formula, system, theory, remark, result
argutite (GeO2), substitutional Zr on the Ge site (Zr_Ge), DD-RSH-CAM, -, "distance from the Zr atom to its nearest neighbour, O (charge +1) 1.92 Å; displacement of the Zr atom from the lattice site (charge +1) 0.29 Å; distance from the Zr atom to its nearest neighbour, O (charge 0) 2.03 Å; displacement of the Zr atom from the lattice site (charge 0) 0.01 Å"
N migration (outward) at Al3Ta(110) (Al termination), "1.4 N atoms/nm², from the lowest-energy site at a depth of 2.15–4.3 Å to the lowest-energy site within 2.15 Å below the surface", BEEF-vdW + harmonic transition-state theory on rescaled rev-vdW-DF2 geometries and vibrations, not checked against measurements, log10 of the rate constant in s⁻¹ (200 °C) 2.1; log10 of the rate constant in s⁻¹ (300 °C) 4.0; log10 of the rate constant in s⁻¹ (400 °C) 5.3